DFT results

PHF4 (Pbcm) by the Bethe-Salpeter equation for an X-ray absorption spectrum (on r²SCAN's bands) => cross-section at the first peak of the P K edge by the Bethe-Salpeter equation 0.57 Mb
BiPdPr4Se3 (Amm2) by r²SCAN+rVV10 => width of the hyperbolic range of photon energy 0.00 eV, chroma C* 2, lightness L* 63, redness a* 1, yellowness b* -2, least plasma energy over polarisations 2.76 eV